Computed values

Crystal & Space group & System & Theory & Remark & Result \\
\hline
gaseous FeF2(CO)4 & - & name: tetracarbonyldifluoroiron & ωB97M-V//ωB97X-D3(BJ) & a ground state's spin is unsure & Fe 3d share of the orbital emptied by vertical ionization 75 %; F 2p share of the orbital emptied by vertical ionization 18 %; root-mean-square radius of the orbital emptied by vertical ionization 1.2 Å \\
decomposition of adsorbed CH$_2$C(O)CHC(C)O to adsorbed CH$_2$C(O)CHCO and adsorbed atomic carbon on the Ru(10$\bar{1}$1) surface & - & - & harmonic transition-state theory on optB88-vdW//rev-vdW-DF2 & the same calculation in rev-vdW-DF2 missed its lab check on barriers & log10 of the forward rate constant in s⁻¹ (200 °C) -0.1; log10 of the forward rate constant in s⁻¹ (300 °C) 2.4; log10 of the forward rate constant in s⁻¹ (400 °C) 4.2; log10 of the backward rate constant in s⁻¹ (300 °C, per site at unit coverages) -5.4 \\
[Bi(NH$_3$)$_3$(H$_2$O)$_3$]3+ (solvent: water) & - & roughly octahedral, singlet & B3LYP-D4/C-PCM with 12 explicit outer waters & - & mean bond length from Bi to ammonia 2.378 Å; mean bond length from Bi to water 2.617 Å; number of hydrogen bonds donated to the outer waters 12; number of hydrogen bonds accepted from the outer waters 2 \\
Ga$_2$O$_3$ in the amorphous state & - & Ga atom (bonded to 4 O and 1 H; to 5 O without the defect; 1.77 Å from the defect) at an O vacancy holding one H (charge +1; as H on metal; the missing O was bonded to 3 Ga; nearest metals Ga at 1.7 Å, Ga at 1.9 Å, Ga at 2.5 Å, Ga at 3.1 Å and Ga at 3.5 Å) & DFT (r2SCAN) & such values missed their lab check; a learned potential made the glass & quadrupole coupling C_Q of ⁷¹Ga -32.1 MHz; field-gradient asymmetry η 0.57 \\
YIrSi$_3$ & I4mm, #107 & at the r2SCAN equilibrium geometry & hybrid DFT (HSE06) & - & mean Fermi velocity 8.10 ×10⁵ m/s \\
gas-phase reaction Ni(acac)2 + H2 → NiH(acac) + Hacac & - & acac: acetylacetonato & PBE0-D3(BJ) & not checked against measurements; the saddle lies below the separated products; a ground state's spin is unsure; the products need a change of spin; oxidative addition wasn't searched & activation enthalpy at 298 K (one step, from separated reactants) 117.5 kJ/mol; activation entropy at 298 K and 1 bar (one step, from separated reactants) -95 J/(mol K) \\
the first transition state in the aqueous cleavage of the Si-O bond of Si(OH)2F-OSiH3 (a cluster model of SiO2) by water (helped by H2PO4⁻) & - & 3 further explicit waters, etchant at 1 mol/L, associative path; at this point: Si-O forms & ωB97M-V/SMD//B3LYP-D4 & - & Si-O Wiberg bond order (bond to the leaving group) 0.71; intrinsic atomic orbital charge on the central Si 1.94 e; intrinsic atomic orbital charge on the leaving O -1.02 e; Si-O Wiberg bond order (forming bond) 0.22 \\
Cu & Fm$\bar{3}$m, #225 & substitutional Zn (Cu site) at the 1/2⟨110⟩ dislocation of 60° character, slip vector 1/2⟨110⟩ on (111), line sense along ⟨110⟩, one defect per 7.6 Å of dislocation length & r2SCAN on PBEsol geometries & this method missed its lab check & binding energy to the dislocation (positive if they attract) 0.08 eV \\
Ta$_2$N & P$\bar{3}$1m, #162 & solute Co atoms, rich limits from the elemental reference phases or the onset of spontaneous vacancy formation, neglecting secondary compound phases & PBEsol on r2SCAN geometries & the same calculation in r2SCAN missed its lab check; this route is in doubt & equilibrium activation energy of diffusion by Ta vacancies, from its most stable site (Ta-rich) 5.48 eV; equilibrium activation energy of diffusion by Ta vacancies, from its most stable site (N-rich) 3.90 eV \\
an extra Cu atom in amorphous Si3N4 & - & charge +2, Fermi level at mid-gap, mean over cells' lowest sites & DD-PBE0 on r2SCAN geometries & not checked against measurements; a learned potential made the glass; an electronic state is unsure; the guest binds to a flaw of the glass in some cells & solution energy (against a free Cu atom) -0.47 eV \\
reaction Rh(cod)(Cp)* → Rh(cyclo[CH2CH2CHCHCH2CHCHCH])(Cp)* + H* on Rh(111) precovered with 5.7 NH per nm² & - & 1.57 nm² cell, cod: 1,5-cyclooctadiene & harmonic transition-state theory on RPBE//rev-vdW-DF2 & may be too fast, as any rise to the separated fragments isn't counted & log10 of the reaction probability per collision from the gas (300 °C, if the layer doesn't block it) -23.0 \\
SiHCl* dissociation to SiCl* + H* at the (111) surface of nickel & - & - & rev-vdW-DF2 & the saddle is mainly another motion than the bond's breaking & Si-H distance in the transition state (breaking bond) 1.52 Å; magnitude of the transition state's imaginary frequency (rigid slab) 67 cm-1; net Bader charge on the adsorbate in the transition state 0.32 e; zero-point correction to the forward barrier -0.02 eV \\